Calculated properties

* LiMnVF6 [P42nm], -2.25% biaxial strain in the (110) plane: PET-OMat-S (machine-learned potential) ΔE vs. the undeformed cell 6.237 meV atom⁻¹, average in-plane stress (tensile positive) -3.800 GPa
* Ni3Cu2Al5 [#123], +3% uniaxial strain along [110]: PBE (remark: doubtful) ΔE vs. the undeformed cell 5.477 meV atom⁻¹
* Y2Sc3N5 [R-3m], -1% uniaxial strain along [0001]: PBEsol ΔE vs. the undeformed cell 1.434 meV atom⁻¹, σ_uniaxial (tensile > 0) -3.534 GPa
* antiperovskite La3InN, -3% biaxial strain in the (001) plane: MACE-MPA-0 (machine-learned potential) ΔE vs. the undeformed cell 18.87 meV atom⁻¹, average in-plane stress (tensile positive) -4.000 GPa
* rhombohedral Bi2Se3 [#166], +1% biaxial strain in the (0001) plane: PET-OMat-S+D3(BJ) (machine-learned potential) ΔE vs. the undeformed cell 1.401 meV atom⁻¹, average in-plane stress (tensile positive) 0.777 GPa
* ordered Cd0.5Zn0.5Se0.5Te0.5 [#160], -3.6% biaxial strain in the (10-10) plane, other dimensions held: PBE ΔE vs. the undeformed cell 27.86 meV atom⁻¹, average in-plane stress (tensile positive) -4.426 GPa
* AlAs, +4.5% uniaxial strain along [001]: PBE+D3(BJ) ΔE vs. the undeformed cell 10.83 meV atom⁻¹, σ_uniaxial (tensile > 0) 3.574 GPa
* W2Co2CS [#31], +1% uniaxial strain along [010]: SevenNet-0 (machine-learned potential) ΔE vs. the undeformed cell 0.565 meV atom⁻¹, σ_uniaxial (tensile > 0) 1.571 GPa
* monoclinic ZrO2 [P21/c], -1% biaxial strain in the (010) plane: PET-OMat-S (machine-learned potential) ΔE vs. the undeformed cell 1.737 meV atom⁻¹, average in-plane stress (tensile positive) -2.064 GPa
* In2GaAlN4 [Pm], -2% uniaxial strain along [001]: GFN1-xTB (tight binding) ΔE vs. the undeformed cell 1.929 meV atom⁻¹, σ_uniaxial (tensile > 0) -2.067 GPa
* ordered Al0.25Ga0.75N [#8], +4.5% shear strain between [001] and [010]: LDA ΔE vs. the undeformed cell 7.977 meV atom⁻¹, shearing stress 5.213 GPa
* arsenopyrite (FeAsS), -2% biaxial strain in the (100) plane: PBEsol (remark: doubtful) ΔE vs. the undeformed cell 16.53 meV atom⁻¹
* ordered Si0.125Ge0.875 [#215], -0.8% biaxial strain in the (111) plane: GFN1-xTB (tight binding) ΔE vs. the undeformed cell 1.393 meV atom⁻¹, average in-plane stress (tensile positive) -1.163 GPa
* WMo6CrN8 [#6], +2% biaxial strain in the (001) plane: PET-OMat-S (machine-learned potential) ΔE vs. the undeformed cell 15.37 meV atom⁻¹, average in-plane stress (tensile positive) 12.01 GPa
* collapsed tetragonal CaFe2As2 [#139], -1.6% biaxial strain in the (110) plane: PET-OMat-S (machine-learned potential) ΔE vs. the undeformed cell 4.436 meV atom⁻¹, average in-plane stress (tensile positive) -2.801 GPa
* CdSnO3 [C2/m], +1% biaxial strain in the (010) plane: LDA ΔE vs. the undeformed cell 1.758 meV atom⁻¹, average in-plane stress (tensile positive) 2.089 GPa